DFT results

Q: What does r2SCAN+rVV10 give for BeF2 (I-43m, #217)?
A: The computed direct gap Eg^dir is 9.15 eV.

Task: estimate the r2SCAN+rVV10 result for Na3AgS2 (Ibam).
Answer: computed band gap 2.66 eV

Task: estimate the phonons alone in PBEsol, at 300 K result for YCuSi (P6_3/mmc, #194).
Answer: electron mean free path at 300 K 8.2 nm

Task: estimate the r2SCAN meta-GGA result for K2TeS2 (Imm2, #44).
Answer: ε_elec from r2SCAN 5.06

As measured, Tl4GeS4 (phase not stated) has a band gap of 2.1 eV.
Task: estimate the HSE06 hybrid DFT result for Tl4GeS4 (Cc, #9).
Answer: computed band gap 2.31 eV

Task: estimate the r2SCAN+rVV10 result for CuAlSn2P4 (I-42m, #121).
Answer: crystal density 4.30 g/cc and energy of cohesion 3.90 eV per atom

Q: What does the learned potential PET-MAD, at its own relaxed structure and not DFT's give for Hf2SI2 (P-3m1, #164)?
A: The volume after relaxation with a machine learning potential is 25.88 Å³/atom, the E_f (MLIP energies, MLIP-relaxed geometries) is -1.083 eV per atom and the energy relative to competing phases from a machine-learning potential at its own optimized geometries is 139 meV per atom.

Q: What does DFT (PBEsol) give for TiSiAs (P4/nmm, #129)?
A: The intrinsic resistivity at 300 K is 19.5 μΩ cm.

Q: What does phonons alone in r2SCAN, at 300 K give for KCu2Si (R-3m, #166)?
A: The electron λ_mfp (300 K, r2SCAN) is 8.6 nm.

Q: What does r2SCAN+rVV10 give for Cs2NaGaF6 (R-3m)?
A: The formation enthalpy is -3.13 eV per atom.

Q: What does r2SCAN meta-GGA give for NaMgF3 (Pnma, #62)?
A: The optical dielectric constant is 1.90, the lowest optical phonon frequency is 100 cm^-1, the highest Γ-point phonon frequency including LO–TO splitting is 595 cm^-1 and the Pekar factor 1/ε∞ − 1/ε_0 is 0.378.

Task: estimate the HSE06 hybrid DFT result for β-Cd(OH)2.
Answer: computed direct gap Eg^dir 3.79 eV

Q: What does optB86b-vdW give for Ge2TeI2 (R-3m, #166)?
A: The volume per atom is 32.0 Å³/atom.

Task: estimate the r2SCAN meta-GGA result for Tl2HgBr4 (P4/mmm, #123) (remark: without LO-TO splitting).
Answer: highest Γ-point phonon frequency 197 cm^-1

Q: What does r2SCAN, for the best-conducting or the mean polarisation give for Ta2BS2 (P-3m1, #164) (wavelength: 633, thickness: 10)?
A: The ħω_p of the lowest plasmon (most conductive polarisation or polarisation average) is 21.94 eV.

Q: What does r2SCAN meta-GGA give for Be2As2Te (P222_1, #17)?
A: The magnetic moment is 0.00 μB per atom.